First-principles data

Calculations on MgHgTe2 (P-4m2, No. 115) with r2SCAN+rVV10 yield a formation energy of -0.6 eV atom⁻¹.

With r2SCAN+U, we obtain for Zn5Ni24VO30 (C2/m) a ρ of 6.75 g/cm3 and an E_hull (compound itself excluded from the hull) of 43 meV per atom.

With DFT (r2SCAN), we obtain for ZrN (P63/mmc, No. 194) a modulus of elasticity in shear of 155 GPa and a Young's modulus E of 388 GPa. Experiment gives ZrN (Fm-3m) a shear modulus of 160 GPa. Experiment gives ZrN (fcc, Fm-3m) a Young's modulus of 510 GPa.

Calculations on FeW4(N2)2(N3)22Br (P1, No. 1) with hybrid DFT (HSE06) yield a calculated bandgap energy of 0.5 eV.

Calculations on Mg15Zn4O19 (R-3, No. 148) with hybrid DFT (HSE06) yield a mean atomic volume of 9 Å3/atom.

With RPBE, we obtain for Li7Ta11N16(001) surface (P2/m, No. 10) (remark: on (001), nearest to Li and N) a DFT-RPBE H2 dissociation barrier starting from the gas-phase molecule of 0.45 eV, a RPBE energy of the H2 dissociation transition state relative to the gas-phase molecule and clean surface of 0.45 eV and an E_ads(dissociated H2, adjacent fragments, RPBE) of 0.34 eV.

With DFT (r2SCAN), we obtain for Nb8O(102) surface (Fmmm, No. 69) an electron work function of 4.4 eV.

With DFT (r2SCAN), we obtain for HfTi5N4 (C2/m, No. 12) a mean atomic volume of 12 Å3/atom.

Calculations on Ta6Ni30Cu6TlTe6(001) surface (Cmmm, No. 65) (nonmagnetic calculation) with r2SCAN+rVV10 yield an electron work function of 3.5 eV.

With DFT (r2SCAN), we obtain for Ag4TeO4(SO4) (C2/c, No. 15) a formation energy of -0.8 eV atom⁻¹.

Calculations on Na7Cu2Ag2TlAs4 (P1, No. 1) with hybrid DFT (HSE06) yield a calculated band gap with SOC of 0.83 eV.

Calculations on NaLi4Mg4Zn5BeAl5Te20(101) surface (I-4, No. 82) with DFT (r2SCAN) (remark: perhaps lowered by a distortion) yield an E_surf of 0.4 J/m².

Calculations on Mg2HfTi2CN4 (R3m, No. 160) with DFT-PBEsol yield a formation energy of -1.3 eV atom⁻¹.

Calculations on HfGe2O6 (P-31m) with G0W0@r2SCAN (with r2SCAN's spin-orbit coupling added) yield a calculated direct bandgap Eg,dir (G0W0 with SOC) of 6.71 eV and a calculated energy difference between the lowest direct and fundamental quasiparticle gaps (G₀W₀ including spin–orbit coupling) of 0.26 eV.

Calculations on Ta2CP(10-10) surface (P63/mmc, No. 194) with DFT (r2SCAN) yield an E_surf of 2.0 J/m².

Calculations on ReTe2 (P-1, No. 2) with r2SCAN+rVV10 yield a calculated bandgap energy of 0.6 eV.

Calculations on Zr5Sb3N (P63/mcm, No. 193) with DFT (r2SCAN) yield a net spin moment of 0.0 μB/atom.

With the study of a defect (r2SCAN, against HSE06's band edges), we obtain for interstitial H in NaBC (P-6m2, No. 187) an E_form (mid-gap Fermi level, growth conditions favoring the defect) of 2.10 eV.

With hybrid DFT (HSE06), we obtain for ZnSO4 (Cmcm, No. 63) a calculated minimum direct band gap of 6.20 eV, a ρ of 3.93 g/cm3 and an E_hull (compound itself excluded from the hull) of 29 meV per atom. When ZnSO4 (orthorhombic, Pnma) is measured, the density is 3.8 g/cm³ (298 K).

With DFT (r2SCAN), we obtain for Mg3CdO4 (Pmmm) a modulus of elasticity in shear of 98 GPa and a Young's modulus E of 244 GPa.

With a learned potential, on a structure that the potential relaxed and DFT didn't, we obtain for RuNb2O6 (P42/mnm, No. 136) a MLIP-relaxed volume (no DFT relaxation) of 11.32 Å3/atom, a formation energy from a machine-learning potential on its own relaxed structure without DFT relaxation of -2.339 eV atom⁻¹ and a MLP-predicted formation energy with respect to competing phases for a structure relaxed by the MLP only, without DFT of 62 meV per atom.

Calculations on interstitial Ag in Zr2SeS3 (R-3m) with r2SCAN+rVV10 (remark: may include the filling of a band) yield an Eb of one added Ag atom of -0.05 eV.

Calculations on the (100) surface of Bi2Ge2S5 (Pnma) with DFT (r2SCAN) yield an E_surf of 0.2 J/m².

Calculations on wurtzite-derived ZnTiN2(110) surface with DFT (r2SCAN) (remark: may be polar) yield an E_surf of 1.8 J/m².

Calculations on WNi9Zn2 (I4/mmm, No. 139) with DFT (r2SCAN) (remark: the magnetic order is undecided) yield a net spin moment of 0.0 μB/atom.

Calculations on V2Ge2N (P63/mmc) with DFT (r2SCAN) yield a maximum magnetic moment on an individual atom of 0.69 μB, a magnetic polarization J of 0.00 T, a spin polarization ratio at the Fermi energy (absolute value) of 0.00 % and an energy change from FM to the most stable non-FM ordering of -5 meV per magnetic atom.

With DD-r2SCANH with spin-orbit coupling, we obtain for CaZrS3 (R-3, No. 148) a calculated bandgap energy of 3.3 eV.

Calculations on HfCo2Si2 (P4/nmm) with DFT (r2SCAN) yield a formation energy of -0.6 eV atom⁻¹.

Calculations on KTa4C2N4 (P21/m, No. 11) with DFT (r2SCAN) yield a formation energy of -0.9 eV atom⁻¹.

With hybrid DFT (HSE06), we obtain for SbAsO4 (C2221, No. 20) a net spin moment of 0.0 μB/atom.

Calculations on the (221) facet of Ba2O(O2) (Pbcn, No. 60) with DFT (r2SCAN) yield an E_surf of 0.5 J/m².

With hybrid DFT (HSE06), we obtain for MoTeSe (P31c) a calculated minimum direct band gap of 1.42 eV.